Calculated properties

CaTi2Ga4 (space group I4/mmm) was studied in PBEsol, where its elastic constant C44 equals 62.11 GPa, its Poisson's ratio (Hill average) equals 0.248, its longitudinal speed of sound in a polycrystal equals 5.330 km/s, its transverse speed of sound in a polycrystal equals 3.084 km/s and its elastic Debye temperature equals 394.2 K. BaHfV2O8 (space group P-3m1) was studied in PET-OMat-S (machine-learned potential), where its elastic constant C44 equals 27.21 GPa, its Poisson's ratio (Hill average) equals 0.306, its longitudinal speed of sound in a polycrystal equals 4.802 km/s, its transverse speed of sound in a polycrystal equals 2.540 km/s and its elastic Debye temperature equals 326.9 K. CsMg4P3 (space group P4/mmm) was studied in MACE-MPA-0 (machine-learned potential), where its elastic constant C44 equals 15.30 GPa, its Poisson's ratio (Hill average) equals 0.188, its longitudinal speed of sound in a polycrystal equals 4.556 km/s, its transverse speed of sound in a polycrystal equals 2.823 km/s and its elastic Debye temperature equals 316.4 K. Rb4HgSb2 (space group R-3m) was studied in PET-OMAD-S+D3(BJ) (machine-learned potential), where its elastic constant C44 equals 6.09 GPa, its Poisson's ratio (Hill average) equals 0.288, its longitudinal speed of sound in a polycrystal equals 2.415 km/s, its transverse speed of sound in a polycrystal equals 1.319 km/s and its elastic Debye temperature equals 123.8 K. Within Stillinger-Weber (force field), Zn4S2SeTe (space group I-4) is found to have an elastic constant C44 of 41.89 GPa, a Poisson's ratio (Hill average) of 0.313, a longitudinal speed of sound in a polycrystal of 5.149 km/s, a transverse speed of sound in a polycrystal of 2.687 km/s and an elastic Debye temperature of 315.6 K. Co2Ir (space group P-6m2) was studied in r2SCAN (remark: not the ground state; doubtful), where its elastic constant C44 equals 102.9 GPa, its Poisson's ratio (Hill average) equals 0.317, its longitudinal speed of sound in a polycrystal equals 5.415 km/s, its transverse speed of sound in a polycrystal equals 2.801 km/s and its elastic Debye temperature equals 404.7 K. Within MACE-MPA-0+D3(BJ) (machine-learned potential), MgHg2Zn3S6 (space group P3m1) is found to have an elastic constant C44 of 15.68 GPa, a Poisson's ratio (Hill average) of 0.362, a longitudinal speed of sound in a polycrystal of 4.233 km/s, a transverse speed of sound in a polycrystal of 1.967 km/s and an elastic Debye temperature of 235.3 K.